Task: estimate the r2SCAN meta-GGA result for KScZrTaN₄ in R3m, #160.
Answer: volume 12.8 Å³ per atom

Q: What does r2SCAN meta-GGA give for a TiGaAl₂(101) slab in I4/mmm, #139?
A: The work function is 4.52 eV.

Q: What does r2SCAN meta-GGA give for CoIrGa₂ in P4/mmm, #123?
A: The magnetic moment is 0.00 μB per atom.

Task: estimate the r2SCAN+rVV10 result for Rb₂CuMgAlTe₄ in C222, #21.
Answer: density 4.61 g/cm³ and cohesive energy 3.26 eV/atom

Task: estimate the HSE06 hybrid DFT result for Ca₂Fe₂N₃ in C2/m, #12.
Answer: calculated band gap 1.40 eV

Q: What does r2SCAN meta-GGA give for the (01-12) surface of Zr3N in R-3c?
A: The surface energy is 1.95 J/m².

Q: What does r2SCAN meta-GGA give for a HfNiGe(210) slab in Pnma, #62?
A: The adsorption energy of whole CH4 in r2SCAN is -0.27 eV.

Task: estimate the r2SCAN+rVV10 result for Cs₂PtTe₂S in P-1, #2.
Answer: density 5.73 g/cm³, energy above competing phases 27 meV/atom and cohesive energy 3.54 eV/atom